Task: estimate the B3LYP-D4/C-PCM result for the fifth transition state in the aqueous cleavage of the Si-N bond of Si(NH2)3-NHSiF3 (a cluster model of silicon nitride) by acid hydrolysis with H3O⁺ (3 further explicit waters, etchant at 1 mol/L, associative path; at this point: Si-N breaks and H transfer).
Answer: silicon–nitrogen separation along the bond to the leaving group 2.892 Å and absolute value of the imaginary frequency 108 cm^-1

Task: estimate the B3LYP-D4/C-PCM result for the first transition state in the aqueous cleavage of the Si-N bond of Si(NH2)2(OH)-NH2 (a cluster model of silicon nitride) by HF with H3O⁺ (3 further explicit waters, etchant at 1 mol/L, its parts already together, associative path; at this point: Si-F forms).
Answer: silicon–nitrogen separation along the bond to the leaving group 1.816 Å, absolute value of the imaginary frequency 92 cm^-1, length of the partially formed Si-F bond 2.831 Å and angle between the forming bond and the leaving-group bond 64 deg

Task: estimate the B3LYP-D4/C-PCM result for the first transition state in the aqueous cleavage of the Si-N bond of Si(NH2)2F-NHSiH3 (a cluster model of silicon nitride) by acid hydrolysis with H3O⁺ (6 further explicit waters, etchant at 1 mol/L, associative path; at this point: Si-O forms).
Answer: silicon–nitrogen separation along the bond to the leaving group 1.690 Å, absolute value of the imaginary frequency 93 cm^-1, length of the partially formed Si-O bond 2.466 Å and angle between the forming bond and the leaving-group bond 81 deg

Task: estimate the B3LYP-D4/C-PCM result for the intermediate in the aqueous cleavage of the Si-N bond of Si(NH2)3-NH2 (a cluster model of silicon nitride) by H2O2 (keeping its O-O bond) (3 further explicit waters, etchant at 1 mol/L, associative path; at this point: adduct).
Answer: silicon–nitrogen separation along the bond to the leaving group 2.027 Å, Si-O bond length (entering group) 1.807 Å and ∠(new bond, bond to LG) 175 deg

Q: What does B3LYP-D4/C-PCM give for the fourth transition state in the aqueous cleavage of the Si-N bond of Si(NH2)3-NHSiH3 (a cluster model of silicon nitride) by water (helped by acetic acid) (3 further explicit waters, etchant at 1 mol/L, associative path; at this point: Si-N breaks)?
A: The silicon–nitrogen separation along the bond to the leaving group is 2.839 Å and the absolute value of the imaginary frequency is 62 cm^-1.

Task: estimate the B3LYP-D4/C-PCM result for the first intermediate species in the splitting of the Si–N linkage of Si(CH₃)(NH₂)₂–NHSiH₃ (a molecular cluster model of SiCN) by H₃PO₄ attack in water (3 further explicit waters, etchant at 1 mol/L, associative path; at this point: adduct).
Answer: silicon–nitrogen separation along the bond to the leaving group 1.737 Å, Si-O bond length (entering group) 1.828 Å and ∠(new bond, bond to LG) 88 deg

Task: estimate the ωB97X-D3(BJ) result for the transition state of the gas-phase reaction Si(CH3)3(N(CH3)2) + Si(OH)3(Si(OH)3) → Si(CH3)3(Si(OH)3) + Si(OH)3(N(CH3)2) (singlet path; second reactant: a molecular model of an oxygen vacancy, which is an Si-Si bond; surface modeled: silica).
Answer: r_Si–N (forming bond) 1.85 Å and Mayer bond order of the incipient Si···N bond 0.78

Task: estimate the B3LYP-D4/C-PCM result for the fourth transition state in the aqueous cleavage of the Si-N bond of Si(NH2)(OH)2-N(SiH3)2 (a cluster model of silicon nitride) by HF (3 further explicit waters, etchant at 1 mol/L, associative path; at this point: Si-N breaks).
Answer: silicon–nitrogen separation along the bond to the leaving group 2.328 Å and absolute value of the imaginary frequency 181 cm^-1

Q: What does B3LYP-D4/C-PCM give for the first transition state in the aqueous cleavage of the Si-N bond of Si(NH2)2F-N(SiH3)2 (a cluster model of silicon nitride) by acid hydrolysis with H3O⁺ (3 further explicit waters, etchant at 1 mol/L, associative path; at this point: Si-O forms)?
A: The silicon–nitrogen separation along the bond to the leaving group is 1.695 Å, the absolute value of the imaginary frequency is 60 cm^-1, the length of the partially formed Si-O bond is 2.828 Å and the angle between the forming bond and the leaving-group bond is 83 deg.

Task: estimate the B3LYP-D4/C-PCM result for the first transition state in the aqueous cleavage of the Si-N bond of SiCl(OH)2-NHSiH3 (a cluster model of nitride with leftover Cl) by F⁻ (3 further explicit waters, etchant at 1 mol/L, associative path; at this point: Si-F forms).
Answer: silicon–nitrogen separation along the bond to the leaving group 1.706 Å, absolute value of the imaginary frequency 124 cm^-1, length of the partially formed Si-F bond 2.388 Å and angle between the forming bond and the leaving-group bond 78 deg

Task: estimate the B3LYP-D4/C-PCM result for the third transition state in the aqueous cleavage of the Si-N bond of SiF3-NHSiH3 (a cluster model of silicon nitride) by F⁻ (3 further explicit waters, etchant at 1 mol/L, associative path; at this point: 2 H transfers).
Answer: silicon–nitrogen separation along the bond to the leaving group 1.890 Å and absolute value of the imaginary frequency 1088 cm^-1

Q: What does B3LYP-D4/C-PCM give for the second transition state in the aqueous cleavage of the Si-N bond of Si(NH2)2F-NH2 (a cluster model of silicon nitride) by water (3 further explicit waters, in pure water, associative path; at this point: 3 H transfers)?
A: The silicon–nitrogen separation along the bond to the leaving group is 1.780 Å and the absolute value of the imaginary frequency is 635 cm^-1.

Q: What does B3LYP-D4/C-PCM give for the second transition state in the aqueous cleavage of the Si-N bond of SiF-NH at a corner of the cage Si4(NH)6, whose other corners bear H (a cluster model of silicon nitride) by water (helped by H3PO4) (3 further explicit waters, etchant at 1 mol/L, associative path; at this point: H transfer)?
A: The silicon–nitrogen separation along the bond to the leaving group is 1.736 Å and the absolute value of the imaginary frequency is 138 cm^-1.

Q: What does B3LYP-D4/C-PCM give for the first transition state in the aqueous cleavage of the Si-N bond of Si(NHSiH3)(OH)2-NHSiH3 (a cluster model of silicon nitride) by HF2⁻ (3 further explicit waters, etchant at 1 mol/L, associative path; at this point: Si-F forms)?
A: The silicon–nitrogen separation along the bond to the leaving group is 1.832 Å, the absolute value of the imaginary frequency is 92 cm^-1, the length of the partially formed Si-F bond is 2.431 Å and the angle between the forming bond and the leaving-group bond is 76 deg.

Task: estimate the B3LYP-D4/C-PCM result for intermediate 2 of the aqueous Si(NH₂)₂(OH)-NHSiH₃ + OH⁻ reaction (silicon nitride cluster model, Si–N cleavage) (3 further explicit waters, etchant at 1 mol/L, associative path; at this point: adduct).
Answer: silicon–nitrogen separation along the bond to the leaving group 2.078 Å

Task: estimate the B3LYP-D4/C-PCM result for transition state 1 of the Si(NH₂)₂F-NH₂ + OH⁻ reaction in water (Si-N cleavage, silicon nitride cluster model) (3 further explicit waters, etchant at 1 mol/L, associative path; at this point: Si-O forms and H transfer).
Answer: silicon–nitrogen separation along the bond to the leaving group 1.714 Å, absolute value of the imaginary frequency 80 cm^-1, length of the partially formed Si-O bond 2.635 Å and angle between the forming bond and the leaving-group bond 80 deg

Task: estimate the B3LYP-D4/C-PCM result for the third transition state in the aqueous cleavage of the Si-N bond of Si(NH2)3-NHSiH3 (a cluster model of silicon nitride) by HF with HCl (3 further explicit waters, etchant at 1 mol/L, its parts already together, associative path; at this point: 2 H transfers).
Answer: silicon–nitrogen separation along the bond to the leaving group 1.781 Å and absolute value of the imaginary frequency 1032 cm^-1

Q: What does B3LYP-D4/C-PCM give for the first transition state in the aqueous cleavage of the Si-N bond of Si(OSi(OH)3)(OH)2-NHSiH3 (a cluster model of nitride with silica on it) by acid hydrolysis with H3O⁺ (3 further explicit waters, etchant at 1 mol/L, associative path; at this point: Si-O forms)?
A: The silicon–nitrogen separation along the bond to the leaving group is 1.866 Å, the absolute value of the imaginary frequency is 140 cm^-1, the length of the partially formed Si-O bond is 2.339 Å and the angle between the forming bond and the leaving-group bond is 176 deg.

Q: What does B3LYP-D4/C-PCM give for aqueous Si(OSi(OH)3)(OH)2-NHSiH3 (before any attack on the bond shown by the dash)?
A: The silicon–nitrogen separation along the bond to the leaving group is 1.702 Å.

Task: estimate the B3LYP-D4/C-PCM result for the intermediate in the aqueous cleavage of the Si-N bond of Si(CH3)2(NH2)-NHSiH3 (a cluster model of SiCN) by F⁻ (3 further explicit waters, etchant at 1 mol/L, associative path; at this point: adduct).
Answer: silicon–nitrogen separation along the bond to the leaving group 1.888 Å, Si-F bond length (entering group) 1.944 Å and ∠(new bond, bond to LG) 173 deg

Task: estimate the B3LYP-D4/C-PCM result for the initial intermediate in the rupture of the Si-N bond of Si(NH₂)₂(OH)-N(SiH₃)₂, a molecular model of silicon nitride, by the HF₂⁻ anion in water (3 further explicit waters, etchant at 1 mol/L, associative path; at this point: adduct).
Answer: silicon–nitrogen separation along the bond to the leaving group 1.767 Å, Si-F bond length (entering group) 1.726 Å and ∠(new bond, bond to LG) 95 deg

Task: estimate the B3LYP-D4/C-PCM result for the third intermediate in the aqueous cleavage of the Si-N bond of Si(NH2)3-NHSi(CH3)3 (a cluster model of SiCN) by water (helped by H3PO4) (3 further explicit waters, etchant at 1 mol/L, associative path; at this point: adduct).
Answer: silicon–nitrogen separation along the bond to the leaving group 1.705 Å, Si-O bond length (entering group) 1.640 Å and ∠(new bond, bond to LG) 127 deg

Q: What does B3LYP-D4/C-PCM give for the second intermediate in the aqueous cleavage of the Si-N bond of Si(OH)3-N(SiH3)2 (a cluster model of silicon nitride) by F⁻ (3 further explicit waters, etchant at 1 mol/L, associative path; at this point: adduct)?
A: The silicon–nitrogen separation along the bond to the leaving group is 2.104 Å, the Si-F bond length (entering group) is 1.694 Å and the ∠(new bond, bond to LG) is 175 deg.

Q: What does ωB97X-D3(BJ) give for the reactant complex of the gas-phase reaction Si(CH3)3(N(CH3)2) + Si(OH)3(Si(OH)3) → Si(CH3)3(Si(OH)3) + Si(OH)3(N(CH3)2) (singlet; second reactant: a molecular model of an oxygen vacancy, which is an Si-Si bond; surface modeled: silica)?
A: The r_Si–N (bond cleaved in the reaction) is 1.76 Å, the Si-N Mayer bond order (bond broken by the reaction) is 0.94, the breaking Si–Si bond length is 2.32 Å, the Mayer bond index of the scissile Si–Si bond is 0.88, the silicon–silicon distance for the bond formed by the reaction is 5.42 Å and the Si–Si Mayer bond order (bond formed in the reaction) is 0.00.